DFT results

r2SCAN+rVV10 run on alpha-As2Se3, rhodium incorporated on the arsenic sublattice, occupying 4e with 3 Se neighbours at an average 2.42 Å finished: distance from the Rh atom to its nearest neighbour, Se (charge -3) = 2.36 Å, displacement of the Rh atom from the lattice site (charge -3) = 1.23 Å, distance from the Rh atom to its nearest neighbour, As (charge -4) = 2.37 Å, displacement of the Rh atom from the lattice site (charge -4) = 1.31 Å